Simulation summary

* rhombohedral NaCu₃O₂ (space group R-3m), under 2.5 GPa pressure: PBEsol static dielectric constant 8.8
* half-Heusler ScNiSb: r²SCAN CBM effective mass 0.80 mₑ
* Ca3PF3 (space group Pm-3m): PBEsol directionally averaged hole effective mass (harmonic mean) 0.468 mₑ, G_VRH 35.53 GPa, isotropic Young's modulus in the Voigt–Reuss–Hill (VRH) scheme 86.41 GPa, single-crystal elastic constant C11 117.0 GPa, single-crystal elastic constant C12 17.52 GPa
* WSn3Se8 (space group P-3m1): rev-vdW-DF2 volume per atom 25.6 A^3/atom
* A-type Sc₂O₃: HSEsol calculated energy gap 5.16 eV; vs observed: Sc2O3 (Ia-3): band gap = 5.7 eV
* tetragonal ordered Hf₀.₅Ti₀.₅O₂ (space group P-4m2): HSE06 calculated direct gap Eg,dir 3.938 eV
* orthorhombic TiSi₃O₈ (space group Fmm2), at the lattice parameters of GeSi₃O₈: r²SCAN average nearest-neighbour interatomic distance 1.604 Å, average Ti-site bond length (4 nearest neighbors) 1.773 Å
* monoclinic Cd₄HgS₂Te₃ (space group Cm), +1% biaxial strain parallel to (100): Stillinger-Weber (force field) E_strain 1.621 meV atom⁻¹, mean in-plane stress σ∥ (positive = tensile) 0.857 GPa